Calculated properties

DFT (r2SCAN) gives hexagonal LiMg4Ru2H13 (P63/mmc) an ab-plane effective electron mass of 0.77 mₑ and a conduction-band effective mass along c of 1.1 mₑ.
r2SCAN+rVV10 gives triclinic C11H9F3N4O2 (P-1) an electron mass parallel to the a-axis of 5.9 mₑ.
r2SCAN+rVV10 gives monoclinic RbKGeSeS2 (C2/m) an effective mass of electrons along the crystallographic b axis of 0.80 mₑ, an electron m* at 19° relative to [101] of 0.82 mₑ and an electron m* at 5° relative to [10−1] of 2.5 mₑ.
r2SCAN+U predicts that triclinic Ca3Co2Te2O12 (P1) has an electron effective mass along [110] of 6.8 mₑ and an effective electron mass at 11° to the c direction of 36 mₑ.
r2SCAN+U gives monoclinic Rb2UBr2Cl4 (C2/m) an effective mass of electrons along the crystallographic b axis of 5.9 mₑ and an effective electron mass at 8° to the c direction of 37 mₑ.
r2SCAN+rVV10 predicts that orthorhombic BaNdAgTe2Se (Cmcm) has an electron mass parallel to the a-axis of 0.33 mₑ, an effective mass of electrons along the crystallographic b axis of 0.68 mₑ and a conduction-band effective mass along c of 0.85 mₑ.
DFT (r2SCAN) predicts that trigonal RhRuF6 (P312) has an ab-plane effective electron mass of 26 mₑ.
DFT (r2SCAN) gives orthorhombic Na2Ga2GeS6 (Fdd2) a conduction-band effective mass along c of 0.92 mₑ, an effective mass of electrons along the crystallographic b axis of 1.2 mₑ and an electron mass parallel to the a-axis of 1.3 mₑ.
r2SCAN+rVV10 predicts that orthorhombic BSCl (Pnma) has an effective mass of electrons along the crystallographic b axis of 0.15 mₑ, a conduction-band effective mass along c of 1.6 mₑ and an electron mass parallel to the a-axis of 24 mₑ.
DFT (r2SCAN) gives BaNbAsO6 (P312) an ab-plane effective electron mass of 0.60 mₑ and a conduction-band effective mass along c of 2.9 mₑ.
DFT (r2SCAN) predicts that KAl(BH4)4 (Fddd) has a conduction-band effective mass along c of 0.92 mₑ, an electron mass parallel to the a-axis of 1.4 mₑ and an effective mass of electrons along the crystallographic b axis of 3.1 mₑ.
DFT (r2SCAN) predicts that monoclinic KLiPbF4 (P21/m) has an effective mass of electrons along the crystallographic b axis of 0.66 mₑ, an electron mass parallel to the a-axis of 0.82 mₑ and an electron effective mass perpendicular to the ab plane of 36 mₑ.
r2SCAN+U predicts that Sr2BiCrO6 (C2/m) has an effective mass of electrons along the crystallographic b axis of 0.66 mₑ, an effective electron mass at 4° to the c direction of 0.68 mₑ and an electron effective mass at 4° from the normal to the bc plane of 0.77 mₑ.
r2SCAN+rVV10 gives CsSb4O6I (P6/mmm) an ab-plane effective electron mass of 0.52 mₑ and a conduction-band effective mass along c of 1.4 mₑ.
DFT (r2SCAN) predicts that K2Ac2IrO7 (R-3c) has an ab-plane effective electron mass of 3.1 mₑ.
r2SCAN+U predicts that MgFeF4 (Cmmm) has a conduction-band effective mass along c of 3.0 mₑ, an effective mass of electrons along the crystallographic b axis of 4.5 mₑ and an electron mass parallel to the a-axis of 5.1 mₑ.